Calculated properties

W3MoS8 in Pmm2, -2.4% biaxial strain in the (010) plane
functional: PBE+D3(BJ)
maximum distance from Mo to its first-shell neighbors: 2.390 angstrom
perpendicular strain ε⊥ along the (010) normal: 0.817 %

monoclinic WMoGe2Si2 in C2/m, #12, ε_biax = +1.5% in the (010) plane
functional: DFT (PBEsol)
maximum distance from Mo to its first-shell neighbors: 2.722 angstrom
perpendicular strain ε⊥ along the (010) normal: -0.798 %